Simulation summary

Compound	Space group	Case	Theory	Remark	Lowest eigenvalue of the elastic dipole tensor in charge state 0 (positive for lattice expansion) [eV]	P_2 (q = 0), elastic dipole tensor eigenvalue with P_1 ≤ P_2 ≤ P_3 (positive for expansion) [eV]	Elastic dipole tensor, max. principal value (q = 0, > 0 for expansion) [eV]
monoclinic ZrO2	P21/c	Se on O's site, in its lowest form at each charge	DFT-r2SCAN	not checked against measurements	-2.1	9.8	27.2